Calculated properties

We ran DFT (r2SCAN) on Zn replacing C in β-carborundum (q = +1, spin state 2S = 3) and found that its distance from Zn to Si (the 4 nearest Si) is 2.20 Å and its stretching force constant between Zn and Si (the 4 nearest Si) is 11.0 eV/Å².